[DFT-r2SCAN] Li2PtAl [F-43m, #216]: ρph(300 K) along the best-conducting direction (r2SCAN) = 7.23 μΩ·cm, ρ_max/ρ_min over crystal directions in r2SCAN = 1, electrical resistivity due to phonon scattering at 77 K, calculated with Ziman's formula and the r2SCAN functional = 1.03 μΩ·cm, phonon-limited temperature coefficient of resistivity α (r2SCAN, 300 K) = 0.39 % per K, Drude mean free time of electrons at 300 K from the r2SCAN functional = 11.8 fs, plasma energy ħω_p (r2SCAN) = 7.56 eV
[DFT-PBE] Pd3AgH [Pm-3m, #221]: calculated electronic band gap = 0.00 eV
[DFT-r2SCAN] La2Mg [I4/mmm, #139]: highest magnetic moment on any atom = 0.21 Bohr magnetons, magnetic polarization J = 0.09 T, Fermi-level spin polarization magnitude = 16 %, energy advantage of parallel spin alignment over the best alternative arrangement = 20 meV per magnetic atom
[phonons alone in PBEsol, at 300 K] LiMgSi [F-43m]: electron MFP at 300 K = 7.0 nm
[DFT-r2SCAN] TaVC2 [R-3m, #166]: enthalpy of formation = -0.58 eV/atom
[PBEsol, quasi-harmonic to first order] LuCuSi [P63mc]: average linear thermal expansion coefficient at 300 K (PBEsol) = 13.5 ppm/K, mean linear CTE (300–1000 K, PBEsol) = 14.2 ppm/K, average Grüneisen parameter at 300 K (PBEsol) = 1.79, thermal pressure coefficient αK_T at 300 K (PBEsol) = 4.13 MPa/K
[DFT-r2SCAN] YGaGeO5 [Pbam, #55]: enthalpy of formation = -2.60 eV/atom
[DFT-r2SCAN] ScMo2B6 [R-3m, #166]: energy relative to the most stable decomposition products = 28 meV per atom, density of states at the Fermi level = 0.20 per eV per atom
[DFT-r2SCAN] BaAlSn [P-6m2]: ρ = 4.81 g/cm3, energy relative to the most stable decomposition products = 15 meV per atom, atomisation energy per atom = 3.53 eV/atom, density of states at the Fermi level = 0.45 per eV per atom
[DFT-HSE06] Sr2LaP2H [P-3m1]: volume per atom = 26.9 A^3/atom
[DFT-r2SCAN] PbYO2Cl [I4mm, #107]: enthalpy of formation = -2.54 eV/atom
[DFT-r2SCAN] Na2GeS3 [Pnma, #62]: calculated electronic band gap = 1.16 eV